Simulation summary

formula	case	method	result
OsO4 + H2S → OsO3(OH)(SH) addition transition state in the gas phase	via the spin-singlet route	ωB97X-D3(BJ)	magnitude of the imaginary frequency 1515 cm-1; total Hirshfeld charge on the first reactant's atoms -0.01 e
the transition state of the gas-phase protolysis HfI4 + CH3C(O)OH → Hf(CH3C(O)O)I3 + HI	singlet path	ωB97X-D3(BJ)	magnitude of the imaginary frequency 820 cm-1; total Hirshfeld charge on the first reactant's atoms -0.06 e
the transition state of the gas-phase abstraction Nb(CH3O)5 + NH2 → Nb(CH3O)4(HCHO) + NH3	doublet path	ωB97X-D3(BJ)	magnitude of the imaginary frequency 875 cm-1; Nb-N distance (additional bond between the two reactants) 2.35 Å; Nb-N Mayer bond order (additional bond between the two reactants) 0.37; total Hirshfeld charge on the first reactant's atoms -0.09 e; net spin population on the first reactant's atoms 0.38
the transition state of the gas-phase reaction Ru(C2H5)Cp(CO)2 + Si(OH)(OSiH3)3 → Ru(OSi(OSiH3)3)Cp(CO)2 + C2H6	singlet path, step 2 of 2; second reactant: a molecular model of a lone silanol; surface modeled: silica	ωB97X-D3(BJ)	magnitude of the imaginary frequency 126 cm-1; Ru-H distance (additional bond between the two reactants) 2.01 Å; Ru-H Mayer bond order (additional bond between the two reactants) 0.14; total Hirshfeld charge on the first reactant's atoms 0.63 e
gas-phase insertion TS for SiH2I2 + SiHCl → SiH2ISiHClI	via the spin-singlet route	ωB97X-D3(BJ)	magnitude of the imaginary frequency 136 cm-1; total Hirshfeld charge on the first reactant's atoms 0.02 e
transition state for the gas-phase ligand-exchange reaction TaH3(CH3O)2 + AlH3 → TaH4(CH3O) + AlH2(CH3O)	via the spin-singlet route	ωB97X-D3(BJ)	magnitude of the imaginary frequency 273 cm-1; Ta-Al distance (additional bond between the two reactants) 2.76 Å; Ta-Al Mayer bond order (additional bond between the two reactants) 0.35; H-Al distance (additional bond between the two reactants) 1.89 Å; H-Al Mayer bond order (additional bond between the two reactants) 0.30; total Hirshfeld charge on the first reactant's atoms 0.09 e
transition state of the gas-phase ligand exchange SiH2Cl2 + Si(CH3)3(N(CH3)2) → SiHCl2N(CH3)2 + SiH(CH3)3	via the spin-singlet route	ωB97X-D3(BJ)	magnitude of the imaginary frequency 173 cm-1; Si-Si distance (additional bond between the two reactants) 2.80 Å; Si-Si Mayer bond order (additional bond between the two reactants) 0.20; total Hirshfeld charge on the first reactant's atoms -0.16 e
transition state for the gas-phase ligand-exchange reaction NbI5 + TiCl4 → NbClI4 + TiCl3I	S = 0 pathway, step 1 of 2	ωB97X-D3(BJ)	magnitude of the imaginary frequency 22 cm-1; total Hirshfeld charge on the first reactant's atoms -0.01 e
the transition state of the gas-phase protolysis Ru(OH)2F3 + H2O → Ru(OH)3F2 + HF	doublet path	ωB97X-D3(BJ)	magnitude of the imaginary frequency 770 cm-1; total Hirshfeld charge on the first reactant's atoms -0.08 e; net spin population on the first reactant's atoms 1.00
the transition state of the gas-phase ligand exchange W(CH3)6 + GeH4 → WH(CH3)5 + GeH3CH3	singlet path	ωB97X-D3(BJ)	magnitude of the imaginary frequency 215 cm-1; W-Ge distance (additional bond between the two reactants) 2.99 Å; W-Ge Mayer bond order (additional bond between the two reactants) 0.28; total Hirshfeld charge on the first reactant's atoms -0.01 e
TS of the Al(C2H4)(C2H5)2 + OH abstraction channel in the gas-phase reaction of O atoms with Al(C2H5)3	along the triplet reaction coordinate	ωB97X-D3(BJ)	magnitude of the imaginary frequency 1622 cm-1; Al-O distance (additional bond between the two reactants) 1.77 Å; Al-O Mayer bond order (additional bond between the two reactants) 1.01; C-O distance (additional bond between the two reactants) 2.39 Å; C-O Mayer bond order (additional bond between the two reactants) 0.12; total Hirshfeld charge on the first reactant's atoms 0.34 e
transition state of the gas-phase protolysis Pt(CH3)2(cod) + PH3 → Pt(CH3)(PH2)(cod) + CH4	singlet path, step 1 of 2; cod: 1,5-cyclooctadiene	ωB97X-D3(BJ)	magnitude of the imaginary frequency 228 cm-1; Pt-H distance (additional bond between the two reactants) 1.68 Å; Pt-H Mayer bond order (additional bond between the two reactants) 0.45; total Hirshfeld charge on the first reactant's atoms 0.07 e